Calculated properties

At the HSE06 on r²SCAN geometries level, Si-site Ta in the core of the 30° Si-core Shockley partial in SiC (silicon carbide) in F-43m, no. 216 (Burgers vector 1/6⟨112⟩, line along ⟨110⟩, glide plane (111), core structure: glide set, with its core atoms paired along the line, one defect per 12.3 Å of line) (remark: the same calculation in r2SCAN missed its lab check in Si) shows a defect–dislocation interaction energy at defect charge q = +1, with attraction counted as positive of 0.72 eV.

According to dielectric-dependent r²SCAN hybrid on r²SCAN geometries, interstitial He at the Lomer edge dislocation in Si in Fd-3m (Burgers vector 1/2⟨110⟩, line along ⟨110⟩, glide plane (001), core structure: 5/7 ring, one defect per 15.4 Å of line) (remark: the same calculation in r2SCAN missed its lab check; the crystal between the cell's cores is strongly sheared) has a defect–dislocation interaction energy at defect charge q = 0, with attraction counted as positive of 0.69 eV.

At the HSE06 on r²SCAN geometries level, S-on-Zn substitution in the S core of the 30° partial dislocation (Shockley type) in ZnS (zinc(II) sulfide) in F-43m, no. 216 (Burgers vector 1/6⟨112⟩, line along ⟨110⟩, glide plane (111), core structure: glide set, unreconstructed, one defect per 15.2 Å of line) (remark: the same calculation in r2SCAN missed its lab check in Si; the clean core has a lower form, which was corrected for; the core shifts or is rebuilt, so it depends on the defects' spacing) shows a defect–dislocation interaction energy at defect charge q = 0, with attraction counted as positive of 1.33 eV and a defect–dislocation interaction energy at defect charge q = -2, with attraction counted as positive of 0.22 eV.

According to DFT (r2SCAN), interstitial beryllium at the 90° Shockley partial with an arsenic core in GaAs (gallium(III) arsenide) in F-43m, no. 216 (Burgers vector 1/6⟨112⟩, line along ⟨110⟩, glide plane (111), core structure: glide set, with the double-period reconstruction, one defect per 16.0 Å of line) (remark: this method missed its lab check in Si; includes the potential of a charged line, which depends on the cell) has a binding energy to the dislocation (positive = attractive) at a Fermi level 0.2 eV above the VBM of 1.10 eV and a binding energy to the dislocation (positive = attractive) at a Fermi level 0.82 eV above the VBM of 2.99 eV.